DFT results

We ran HSE06+D3 on C14H14N4O6 (space group P-1) (2 GPa) and found that its theoretical smallest direct gap is 3.598 eV.
We ran r2SCAN on Ti7Nb6 (space group R-3m) and found that its theoretical energy gap is 0.00 eV.
When CoNi2Al (space group P4/mmm) is calculated with r2SCAN+rVV10, the average volume per atom is 11.1 Å³/atom.
When BaRhSeO6 (space group P312) (fixed BaRhTeO6 cell) is calculated with PBEsol+DMFT, the theoretical energy gap is 0.00 eV.
We ran PBEsol on GeBi2Se4 (space group R-3m) (+0.8% biaxial strain in the (0001) plane) and found that its lattice strain perpendicular to the (0001) planes is -1.014 %.
When Zr2Mo3Ni (space group R-3m) is calculated with EAM (force field) (remark: doubtful: it relaxed to a cell whose proportions differ from the given one's by over 8%; without LO-TO splitting), the ω_max(Γ) is 312 cm^-1.
We ran HSE06 on AuScSe2 (space group P3m1) (fixed AgScSe2 cell) and found that its theoretical energy gap is 1.62 eV.
We ran r2SCAN+D4 on C4H7BrINTe2 (space group Cc) and found that its average volume per atom is 15.9 Å³/atom.
When IrAgZnGa (space group F-43m) is calculated with r2SCAN, the average volume per atom is 14.7 Å³/atom.
When TlInCdGeS4 (space group I222) is calculated with HSE06, the theoretical energy gap is 1.08 eV.
When MnPt2Ni5 (space group Cmmm) is calculated with PBEsol, the volumetric mass density is 12.88 g cm⁻³, the average nearest-neighbor distance ⟨d_NN⟩ is 2.546 Å, the unit cell dimension a is 5.130 Å, the b-axis length is 7.245 Å, the cell length c is 5.125 Å and the ⟨d⟩ from the Pt site to its 12 NNs is 2.563 Å.
When CuCd2GaSe4 (space group Pmn21) is calculated with GW (G0W0 from r2SCAN), the theoretical smallest direct gap is 0.946 eV and the median photon energy of the optical transitions is 5.338 eV.